Within r2SCAN+rVV10, a surface Co atom (bonded to 7 Si, and to Zn of the adsorbate; 0.6 Å below the adsorbate-free surface's top heavy atom; one of 2 alike) beside reacted ZnEt2 (split into C2H5Zn (on Co and Si) and C2H5 (on Si)) on clean Si-Co-Si trilayer-terminated CoSi2(111) (θ = 0.91 nm⁻²) (remark: other products may be lower) is found to have a shortest bond length Co-Si of 2.26 Å, a longest bond length Co-Si of 2.34 Å and a bond length Co-Zn (to the adsorbate) of 2.87 Å.